{"formula": "baddeleyite-type TaNO", "xc": "PBE", "energy of formation [eV per atom]": -1.93}